DFT results

## PdSi3P4 [I-42m]
DFT-r2SCAN results
optical dielectric constant: 16.5
ε_ionic: 3.58
refractive index (RI): 4.06
n_max − n_min: 0.189
reflectance in the transparent region below the gap: 0.366
clamped-ion polarisability: 29.2 Å³ per formula unit

## Ni2In-type Rb2S
DFT-HSE06 results
optical dielectric constant: 3.50
refractive index (RI): 1.87
n_max − n_min: 0.044
reflectance in the transparent region below the gap: 0.092
clamped-ion polarisability: 10.3 Å³ per formula unit

## TeO3 [P6_322]
DFT-r2SCAN results
optical dielectric constant: 4.95
ε_ionic: 8.23
refractive index (RI): 2.22
n_max − n_min: 0.052
reflectance in the transparent region below the gap: 0.144
clamped-ion polarisability: 5.95 Å³ per formula unit

## CsLiBr2 [P4/nmm]
DFT-HSE06 results
optical dielectric constant: 2.77
refractive index (RI): 1.67
n_max − n_min: 0.023
reflectance in the transparent region below the gap: 0.062
clamped-ion polarisability: 11.5 Å³ per formula unit

## B1 MgTe
r2SCAN and r2SCAN+rVV10 results
optical dielectric constant: 7.51
ε_ionic: 14.1
refractive index (RI): 2.74
n_max − n_min: 0.000
reflectance in the transparent region below the gap: 0.216
clamped-ion polarisability: 8.50 Å³ per formula unit

## Ag2SeO4 [Fddd]
DFT-HSE06 results
optical dielectric constant: 3.46
refractive index (RI): 1.86
n_max − n_min: 0.024
reflectance in the transparent region below the gap: 0.090
clamped-ion polarisability: 11.1 Å³ per formula unit

## BaCu2Ge3O9·H2O [Cmcm]
r2SCAN and HSE06 results
optical dielectric constant: 3.34
ε_ionic: 6.87
refractive index (RI): 1.83
n_max − n_min: 0.063
reflectance in the transparent region below the gap: 0.086
clamped-ion polarisability: 22.0 Å³ per formula unit

## Ga2S3 [R-3m]
r2SCAN and r2SCAN+rVV10 results
remark: has imaginary modes
optical dielectric constant: 8.37
refractive index (RI): 2.89
n_max − n_min: 0.366
reflectance in the transparent region below the gap: 0.237
clamped-ion polarisability: 16.0 Å³ per formula unit
maximum polar-mode LO frequency ωLO: 351 cm⁻¹
observed: Ga2S3 (β, monoclinic, Cc): size of the birefringence = 0.0239 (single crystal); Ga2S3 (γ, F-43m): electronic permittivity = 5.8 (298 K, infrared reflectivity), zone-centre LO phonon = 10.8 THz (298 K, infrared reflectivity)

## Hf3SiO8 [I-42m]
DFT-HSE06 results
optical dielectric constant: 4.13
refractive index (RI): 2.03
n_max − n_min: 0.052
reflectance in the transparent region below the gap: 0.116
clamped-ion polarisability: 15.5 Å³ per formula unit

## SrBi4S7 [Cm]
r2SCAN and r2SCAN+rVV10 results
optical dielectric constant: 9.86
refractive index (RI): 3.14
n_max − n_min: 0.418
reflectance in the transparent region below the gap: 0.267
clamped-ion polarisability: 56.5 Å³ per formula unit
maximum polar-mode LO frequency ωLO: 297 cm⁻¹

## Be2(BO3)(OH) [Pbca]
DFT-r2SCAN results
optical dielectric constant: 2.54
ε_ionic: 2.15
refractive index (RI): 1.59
n_max − n_min: 0.074
reflectance in the transparent region below the gap: 0.052
clamped-ion polarisability: 5.31 Å³ per formula unit
observed: refractive index = 1.591 (hambergite, at 589 nm, single tabulated index), size of the birefringence = 0.072 (hambergite, single crystal, at 589 nm, natural mineral)

## K4Mn3F12 [I4_1/amd]
r2SCAN+U and HSE06 results
remark: has imaginary modes
optical dielectric constant: 2.20
refractive index (RI): 1.48
n_max − n_min: 0.064
reflectance in the transparent region below the gap: 0.038
clamped-ion polarisability: 19.4 Å³ per formula unit
maximum polar-mode LO frequency ωLO: 643 cm⁻¹

## Ba2SrTi3O9 [Cmm2]
DFT-r2SCAN results
remark: has imaginary modes
optical dielectric constant: 5.50
refractive index (RI): 2.35
n_max − n_min: 0.120
reflectance in the transparent region below the gap: 0.162
clamped-ion polarisability: 27.1 Å³ per formula unit
maximum polar-mode LO frequency ωLO: 752 cm⁻¹

## In5S5Cl [P21/m]
DFT-r2SCAN results
optical dielectric constant: 7.10
ε_ionic: 19.8
refractive index (RI): 2.67
n_max − n_min: 0.128
reflectance in the transparent region below the gap: 0.206
clamped-ion polarisability: 43.0 Å³ per formula unit

## MgGaVO4 [Imma]
r2SCAN+U and HSE06 results
remark: has imaginary modes
optical dielectric constant: 3.82
refractive index (RI): 1.96
n_max − n_min: 0.065
reflectance in the transparent region below the gap: 0.105
clamped-ion polarisability: 8.34 Å³ per formula unit
maximum polar-mode LO frequency ωLO: 781 cm⁻¹

## KTmS2 [R-3m]
DFT-r2SCAN results
optical dielectric constant: 4.44
ε_ionic: 6.49
refractive index (RI): 2.11
n_max − n_min: 0.241
reflectance in the transparent region below the gap: 0.127
clamped-ion polarisability: 12.8 Å³ per formula unit

## Gd2S3 [Pnma]
r2SCAN and PBEsol results
optical dielectric constant: 9.19
ε_ionic: 12.0
refractive index (RI): 3.03
n_max − n_min: 0.083
reflectance in the transparent region below the gap: 0.254
clamped-ion polarisability: 19.4 Å³ per formula unit

## Li2CuO2 [C2/m]
r2SCAN and HSE06 results
optical dielectric constant: 3.62
ε_ionic: 4.00
refractive index (RI): 1.90
n_max − n_min: 0.305
reflectance in the transparent region below the gap: 0.097
clamped-ion polarisability: 5.08 Å³ per formula unit

## Cd(H2PO4)2·2H2O [P2_1/c]
r2SCAN and r2SCAN+rVV10 results
optical dielectric constant: 2.47
ε_ionic: 3.13
refractive index (RI): 1.57
n_max − n_min: 0.075
reflectance in the transparent region below the gap: 0.050
clamped-ion polarisability: 15.6 Å³ per formula unit

## BaPd(PO4)2 [C2/m]
DFT-HSE06 results
optical dielectric constant: 3.76
refractive index (RI): 1.94
n_max − n_min: 0.172
reflectance in the transparent region below the gap: 0.102
clamped-ion polarisability: 18.4 Å³ per formula unit

## Ca2HfWO6 [P2_1/c]
DFT-HSE06 results
optical dielectric constant: 4.74
refractive index (RI): 2.18
n_max − n_min: 0.051
reflectance in the transparent region below the gap: 0.137
clamped-ion polarisability: 16.4 Å³ per formula unit

## barite-type BaSeO4
DFT-HSE06 results
optical dielectric constant: 2.83
refractive index (RI): 1.68
n_max − n_min: 0.021
reflectance in the transparent region below the gap: 0.065
clamped-ion polarisability: 8.61 Å³ per formula unit

## Ag2NiScF7 [Imm2]
DFT-HSE06 results
optical dielectric constant: 2.47
refractive index (RI): 1.57
n_max − n_min: 0.020
reflectance in the transparent region below the gap: 0.049
clamped-ion polarisability: 11.9 Å³ per formula unit

## LiNb3O8 [Cm]
DFT-r2SCAN results
optical dielectric constant: 4.52
ε_ionic: 24.4
refractive index (RI): 2.13
n_max − n_min: 0.157
reflectance in the transparent region below the gap: 0.130
clamped-ion polarisability: 20.6 Å³ per formula unit

## Sr2B2O5 [P-1]
DFT-HSE06 results
optical dielectric constant: 2.60
refractive index (RI): 1.61
n_max − n_min: 0.085
reflectance in the transparent region below the gap: 0.055
clamped-ion polarisability: 10.5 Å³ per formula unit

## melilite-type Eu2MnSi2O7
DFT-HSE06 results
optical dielectric constant: 3.03
refractive index (RI): 1.74
n_max − n_min: 0.005
reflectance in the transparent region below the gap: 0.073
clamped-ion polarisability: 16.4 Å³ per formula unit

## K2SiAs2 [Ibam]
DFT-HSE06 results
optical dielectric constant: 5.49
refractive index (RI): 2.34
n_max − n_min: 0.553
reflectance in the transparent region below the gap: 0.161
clamped-ion polarisability: 20.7 Å³ per formula unit

## BaAg2CuV2O8 [P-1]
r2SCAN and HSE06 results
optical dielectric constant: 4.23
ε_ionic: 7.28
refractive index (RI): 2.06
n_max − n_min: 0.050
reflectance in the transparent region below the gap: 0.120
clamped-ion polarisability: 23.7 Å³ per formula unit

## CaLaCuSe3 [Cmcm]
DFT-HSE06 results
optical dielectric constant: 6.59
refractive index (RI): 2.57
n_max − n_min: 0.121
reflectance in the transparent region below the gap: 0.193
clamped-ion polarisability: 23.1 Å³ per formula unit

## NaNO [P21/c]
DFT-r2SCAN results
optical dielectric constant: 2.51
ε_ionic: 4.41
refractive index (RI): 1.58
n_max − n_min: 0.168
reflectance in the transparent region below the gap: 0.051
clamped-ion polarisability: 2.77 Å³ per formula unit

## SiTe [C2]
DFT-HSE06 results
optical dielectric constant: 8.92
refractive index (RI): 2.99
n_max − n_min: 0.505
reflectance in the transparent region below the gap: 0.248
clamped-ion polarisability: 10.7 Å³ per formula unit

## TiP2O6F2 [P-3m1]
r2SCAN and r2SCAN+rVV10 results
remark: has imaginary modes
optical dielectric constant: 3.19
refractive index (RI): 1.79
n_max − n_min: 0.249
reflectance in the transparent region below the gap: 0.080
clamped-ion polarisability: 13.8 Å³ per formula unit
maximum polar-mode LO frequency ωLO: 1297 cm⁻¹